Calculated properties

Within mBEEF, BaScSn (space group P4/nmm) is found to have a V/N of 34.3 Å3/atom.

trigonal TiV₃C₂ (space group P3m1, No. 156) (lattice fixed to that of TiTa₃C₂) was studied in WC, where its density of states within about 0.2 eV of the Fermi energy equals 1.112 states/eV per atom, its electron spin polarization in an energy window around EF equals -4.84 % and its largest on-site spin moment equals 0.287 Bohr magnetons.

Ba2O5I (space group C2) was studied in DFT-PBEsol (remark: without LO-TO splitting), where its highest Γ-point phonon frequency equals 671 cm-1.

Within DFT-PBEsol, MgPt6Cu (space group Fm-3m) is found to have a vL (polycrystal) of 4.425 km s⁻¹, an isotropic aggregate VS of 2.209 km s⁻¹ and a Debye characteristic temperature from elastic data of 302.1 K.

Cd5ZnSSe5 (space group R3) (+1% biaxial strain in the (0001) plane, other dimensions held) was studied in PET-OMAD-S (machine-learned potential), where its E_strained − E_unstrained equals 1.959 meV/atom and its mean in-plane stress σ∥ (positive = tensile) equals 1.167 GPa.

Within DFT-r2SCAN, trigonal Ga₂InSb₂ (space group P3̄m1, No. 164) is found to have a density of states within about 0.2 eV of the Fermi energy of 0.372 states/eV per atom, a Drude ħω_p (rms average over x, y and z) of 4.894 eV, an in-plane Drude plasma frequency of 5.018 eV, an ωp ∥ c of 4.636 eV, a directionally averaged resistivity–mean free path product of 18.31 10⁻¹⁶ Ω m² and a ρλ figure of merit for basal-plane transport of 17.36 10⁻¹⁶ Ω m².

Within LAK, tetragonal PtPdNi₂Si₂ (space group P4mm, No. 99) (+1.6% [001] uniaxial strain) is found to have a density of states within about 0.2 eV of the Fermi energy of 0.180 states/eV per atom, an E_strained − E_unstrained of 3.032 meV/atom and a uniaxial stress (tension positive) of 4.019 GPa.

Within AM05, trigonal SrMn₂Sb₂ (space group P3̄m1, No. 164) (remark: not the ground state) is found to have a net spin moment of 1.36 μB/atom.

Within rVV10, trigonal Zr₃S₂Te₄ (space group P3m1, No. 156) (remark: without LO-TO splitting) is found to have a highest Γ-point phonon frequency of 270 cm-1.

GaSb3STe5 (space group R3m) was studied in rVV10, where its V/N equals 31.0 Å3/atom.

Within r2SCAN+SOC, orthorhombic GaAlPSb (space group I2₁2₁2₁, No. 24) is found to have an electron effective mass of 0.17 m0.

Within DFT-PBEsol, BeCd3SeTe3 (space group Cm) (remark: without LO-TO splitting) is found to have a highest Γ-point phonon frequency of 427 cm-1.

cubic Tl₃VSe₄ (space group I4̄3m, No. 217) (under biaxial strain of +3% in the (111) plane) was studied in DFT-HSE06, where its theoretical band-gap energy equals 2.29 eV.

LaVO4 (space group I41/a) was studied in DFT-HSE06, where its ρ equals 5.250 g cm⁻³, its average nearest-neighbor distance equals 1.840 Å, its cell length a equals 5.185 Å, its c lattice constant equals 11.95 Å and its mean La–neighbor distance (8 nearest neighbors) equals 2.525 Å.

Within r2SCAN+rVV10, orthorhombic La₂MnCoSi₆ (space group Amm2, No. 38) is found to have a density of states within about 0.4 eV of the Fermi energy of 0.436 states/eV per atom and an alloy formation enthalpy from the I4mm parent compounds LaMnSi₃ and LaCoSi₃ of -5.460 meV/atom.

Within PET-MAD-S 1.6 (machine-learned potential), KLiCdSe2 (space group P3m1) is found to have an elastic stiffness coefficient c44 of 19.93 GPa, a Hill-averaged Poisson ratio of 0.249, a vL (polycrystal) of 3.762 km s⁻¹, an isotropic aggregate VS of 2.174 km s⁻¹ and a Debye characteristic temperature from elastic data of 242.0 K.

When ZnCO3 (R-3c) is measured, a = 4.66, c = 15.02 Å (smithsonite) and the density is 4.4 g/cm³ (298 K). smithsonite (ZnCO₃) (space group R3̄c, No. 167) was studied in DFT-r2SCAN, where its cell length a equals 4.661 Å, its c lattice constant equals 14.95 Å, its ρ equals 4.440 g cm⁻³ and its average nearest-neighbor distance equals 1.454 Å.

In experiments on ZrO2 (tetragonal, P42/nmc), the refractive index is 2.05 (film, visible region, approximate). In experiments on unstrained ZrO2 (tetragonal, P42/nmc), the electronic permittivity is 4.9 (orientation average). Within DFT-r2SCAN, ZrO2 (space group P42/nmc) (+3% shear strain between [100] and [001]) is found to have a wavenumber of the lowest-lying optical phonon at the Brillouin zone centre (negative if imaginary) of 105.5 cm-1, a mean electronic dielectric constant ε∞ of 5.066 and a static refractive index n(0) averaged over directions of 2.251.

tetragonal SrRh₂B₂N (space group I4/mmm, No. 139) (pressurized to 5 GPa) was studied in r2SCAN+SOC, where its density of states within about 0.2 eV of the Fermi energy equals 0.225 states/eV per atom.

Within HSE12, orthorhombic V₂MoO₈ (space group Cmm2, No. 35) (-0.75% [010] uniaxial strain) is found to have a theoretical minimum direct energy gap of 3.104 eV.

orthorhombic B₅PAs₂Sb₂ (space group Imm2, No. 44) was studied in r2SCAN+D4, where its theoretical minimum direct energy gap equals 1.152 eV.

rhombohedral In₃Al₂As₃Sb₂ (space group R3m, No. 160) (under biaxial strain of +1.5% in the (101̄0) plane) was studied in DFT-HSE06, where its E_strained − E_unstrained equals 4.587 meV/atom and its mean in-plane stress σ∥ (positive = tensile) equals 1.557 GPa.

ScHfSbO6 (space group P312) was studied in DFT-PBEsol, where its wavenumber of the lowest-lying optical phonon at the Brillouin zone centre (negative if imaginary) equals 65.03 cm-1, its mean electronic dielectric constant ε∞ equals 4.663, its static refractive index n(0) averaged over directions equals 2.159 and its signed birefringence (nε − nω) equals -0.175.

monoclinic Cu₂GeS₃ (+1.5% biaxial strain parallel to (010), zero out-of-plane strain) was studied in PET-OMat-S (machine-learned potential), where its E_strained − E_unstrained equals 4.312 meV/atom and its mean in-plane stress σ∥ (positive = tensile) equals 2.371 GPa.